With HSEsol, we obtain for neutral Au<sub>Hf</sub> in HfAuZn<sub>4</sub> intermetallic in P6/mmm, no. 191 (36 atoms per supercell) a density of states within about 0.4 eV of the Fermi level of 0.285 states/eV per atom.